Calculated properties

Formula  Case  Theory  Remark  Result
Cl occupying the oxygen site in amorphous 1:3:6 In-Ga-Zn oxide  site mean  r2SCAN meta-GGA  a learned potential made the glass; not checked against measurements; some of the neutral vacancies are shallow in r2SCAN, and may ionise in a larger cell  Fermi level, counted upwards from the conduction band minimum, at which the ion takes two electrons and parts into a neutral O vacancy and a distant ion (charge +1) 0.49 eV
monoclinic HfO2  complex of Ba substituting for Hf and W substituting for Hf (Ba_Hf–W_Hf), charge -2, spin 1, about C1 symmetry, nucleus: Ba with 8 O at 2.35 to 3.34 Å, part of the defect, 3.38 Å from the atom with the most spin  r²SCAN on HSE06 geometries  the isotropic part lacks core polarization  isotropic ¹³⁷Ba hyperfine coupling a 2.86 MHz; anisotropic ¹³⁷Ba hyperfine parameter b (A∥ = a + 2b) 0.43 MHz